Calculated properties

Crystal & Symmetry & System & Functional & Remark & Result \\
\hline
anatase TiO2 & I41/amd & F on O's site next to Y on Ti's site, charge +1, spin 1/2, about C2v symmetry, nucleus: Y with 5 O at 2.14 to 2.33 Å and 1 F at 2.22 Å, part of the defect, 2.33 Å from the atom with the most spin & PBEsol on HSE06 geometries & a lower, rearranged state exists; the isotropic part lacks core polarization & isotropic HFCC of ⁸⁹Y 4.29 MHz; anisotropic ⁸⁹Y hyperfine parameter b (A∥ = a + 2b) -0.37 MHz \\
HfZrO4 & Pc & C on O's site next to Sc on Hf's site, polar orthorhombic phase, Hf and Zr in alternate (001) planes, charge +2, spin 1/2, on the O site with 1 Hf and 2 Zr at a mean 2.11 Å, about C1 symmetry, nucleus: Zr with 7 O at 2.09 to 2.26 Å, 3.21 Å from the atom with the most spin & HSE06 & the isotropic part is numerically unsure by about 3 MHz; the isotropic part lacks core polarization & zirconium-91 principal hyperfine coupling (smallest in magnitude) -14.2 MHz; A(⁹¹Zr) principal value (middle in magnitude) -14.4 MHz; ⁹¹Zr hyperfine interaction tensor eigenvalue of greatest magnitude -20.5 MHz \\
gaseous AuCl(PH3) & - & name: chloro(phosphine)gold & G0W0@ωB97X-D3(BJ)//ωB97X-D3(BJ) & not checked against measurements & ionisation energy of occupied level 1, counted from the highest, degenerate levels grouped 9.7 eV; ionisation energy of occupied level 2, counted from the highest, degenerate levels grouped 10.3 eV; ionisation energy of occupied level 3, counted from the highest, degenerate levels grouped 11.4 eV; ionisation energy of occupied level 4, counted from the highest, degenerate levels grouped 11.5 eV; ionisation energy of occupied level 5, counted from the highest, degenerate levels grouped 12.4 eV; ionisation energy of occupied level 6, counted from the highest, degenerate levels grouped 15.1 eV \\
N_O defect near the interface of SiO$_{2}$ with the polar faces of GaN & - & a-SiO$_{2}$/GaN(000-1) N-face, interface 2, 6.0 Å into the a-SiO$_{2}$, site bonded to 2 Si & HSE06 & one site in one model; a lower electronic state wasn't relaxed; includes a wider rearrangement of the stack; not converged with the cell's size; this method missed its lab check & (+3/+2) charge transition level above the VBM of GaN 0.77 eV; E$_{C}$ − E$_{t}$ (+3/+2, GaN) 2.44 eV; ε(+3/+2) − E$_{VBM}$, a-SiO$_{2}$ 1.79 eV; CTL (+3/+2) depth below the a-SiO$_{2}$ CBM 5.68 eV \\
hydrogen interstitial defect in a-Sn-Zn-O, Sn/Zn = 1/2 & - & Fermi energy at E$_{C}$, chemical potential set by ½H$_{2}$ & HISS & a learned potential made the glass; not checked against measurements & site-to-site variation (standard deviation) of ΔH$_{f}$ for the defect with charge +1 0.25 eV \\
a Si dangling bond (backed by three O) near the interface of nitrided SiO2 on Si0.75Ge0.25(110) strained to Si & - & 6.1 Å into the amorphous SiO2 from interface 1, total charge +1, reaction: Si-H + H on an anion → bare Si + H2 & r²SCAN + harmonic transition-state theory & one path at one site in one model; only H's modes are counted; no tunnelling; the same calculation in HSE06 missed its lab check & forward H/D kinetic isotope effect at 125 °C 3.1; forward H/D kinetic isotope effect at 400 °C 2.1; H/D KIE for the reverse step at 125 °C 1.6; H/D KIE for the reverse step at 400 °C 1.7 \\
aqueous cleavage of the Si-O bond of Si(OH)3-OC(O)CH3 (a cluster model of deposited SiO2) by F⁻ & - & associative pathway, 3 additional explicit waters, etchant concentration 1 mol/L & ωB97M-V/SMD//B3LYP-D4 & this method missed its lab check & E$_{elec}$(RC) rel. to isolated reactants -67.7 kJ/mol; electronic energy of the Si–F bond-forming first transition state with respect to the separated reactants -51.1 kJ/mol; E$_{elec}$ rel. to isolated reactants (INT, adduct) -92.0 kJ/mol; electronic energy of the second transition state (Si–O bond breaking) with respect to the isolated reactants -85.6 kJ/mol; E$_{el}$(product complex) − E$_{el}$(separated reactants) -99.7 kJ/mol \\
aluminum nitride & - & S$_{N}$-Ge$_{Al}$ associate, charge -1, spin 1/2, about Cs symmetry, nucleus: Al with 4 N at 1.86 to 1.91 Å, 3.18 Å from the atom with the most spin, mean of 2 alike & HSE06 & - & quadrupole coupling constant C$_{Q}$(²⁷Al) -3.35 MHz; EFG asymmetry parameter η 0.42; site spin magnetisation (Voronoi-cell integration) 0.006 electrons; integrated s spin density inside the atomic PAW sphere 0.001 electrons; N$_{p}$↑ − N$_{p}$↓ in the atom's PAW sphere 0.001 electrons; d contribution to the site's PAW-sphere spin magnetisation 0.001 electrons \\
FeAl & Pm-3m & cleavage on the (111) plane, cut between atomic planes 0.82 Å apart, with Fe outermost on one side and Al on the other & RPBE on rescaled r²SCAN geometries & not checked against measurements & Griffith work of fracture after relaxation in a 1×1 in-plane cell (both fracture surfaces together) 5.55 J/m2; rigid W$_{sep}$ (both faces together, unrelaxed) 5.75 J/m2; maximum traction under rigid separation (estimated at the r2SCAN peak-traction opening) 32.9 GPa \\
the reaction SiH3Cl* → SiH3* + Cl* on Si-terminated tetragonal WSi2(112) precovered with 14.5 Si per nm² & - & 1.24 nm² cell & harmonic transition-state theory on optB88-vdW//rev-vdW-DF2 & the same calculation in rev-vdW-DF2 missed its lab check on clean surfaces' barriers; the surface itself rearranges; the search may have missed a lower arrangement of the layer & log₁₀(k_−1/s⁻¹), reverse step, per site with θ = 1 for each reacting adsorbate, T = 300 °C -7.9 \\
[Si(C$_{3}$H$_{2}$O$_{4}$)$_{2}$(OH)$_{2}$]²⁻ dissolved in water & - & octahedral, singlet, ligand bound by 4 carboxyl O; ligand, in any protonation state: malonate & ωB97M-V/SMD//B3LYP-D4 with no outer waters & - & partial charge on Si from IAO population analysis 1.81 e; mean intrinsic atomic orbital charge per malonate ligand -1.34 e; average IAO charge per hydroxide ligand -0.57 e; partial charge on the most positive H atom from intrinsic atomic orbital analysis 0.390 e \\
gaseous AlH3(PMe3) & - & name: trihydrido(trimethylphosphine)aluminium & binary-encounter-Bethe (BEB) theory on G0W0 levels//ωB97X-D3(BJ) & not checked against measurements & electron energy at the peak of the ionisation cross section 64 eV \\
aqueous-phase [Mn(C$_{5}$H$_{7}$O$_{2}$)(OH)(H$_{2}$O)$_{2}$] & - & distorted trigonal bipyramidal, sextet, ligand bound by 2 carbonyl O; ligand, in any protonation state: acetylacetonate & B3LYP-D4/C-PCM with no outer waters & - & internuclear distance between the most positively charged H and the O bonded to it 0.971 angstrom; ZPE 446.3 kJ/mol; co-ordination number of the manganese centre 5 \\
a 4-atom Zn cluster on a free monolayer of MoS2, with one top S in 16 missing & - & lowest flat-lying form & r²SCAN+rVV10 & the flat form isn't level & shortest Zn-Zn bond length in the cluster 2.43 angstrom; d$_{min}$ to surface S 2.61 angstrom; cluster net charge from Bader analysis 0.84 e; cluster net spin magnetic moment from Hirshfeld analysis 0.2 μB; cluster–support adhesion energy, E$_{adh}$ (gas-phase cluster fixed in the adsorbed geometry as reference, positive for binding) 3.21 eV \\
bare amorphous InGaZnO4 & - & N atom (in C2H6N; bonded to 2 C, and to Ga of the surface) of the adsorbed product of the step Hf(NMe2)3* → Hf(NMe2)2* + NMe2* (earlier: Hf(NMe2)4 dissociates at its bond to NMe2), coverage 0.86 per nm² & r²SCAN ΔSCF on r²SCAN+rVV10 geometries & its lab check passed, but had no case like this; one small patch, and a learned potential made the glass; the product may have lower forms & E$_{B}$(N 1s) (adsorbate-free surface E$_{vac}$ = 0, calibrated to one experimental line) 403.50 eV \\
4H-silicon carbide & - & F$_{i}$-Sc$_{Si}$ associate, 4H polytype, charge +1, spin 1/2, on the quasi-cubic site of Si, about Cs symmetry, nucleus: Si with 4 C at 1.84 to 1.97 Å and 1 Sc at 2.60 Å, 1.88 Å from the atom with the most spin & PBEsol on HSE06 geometries & the isotropic part lacks core polarization & isotropic HFCC of ²⁹Si 11.0 MHz; axial component b of the ²⁹Si hyperfine tensor (A∥ = a + 2b) -0.91 MHz \\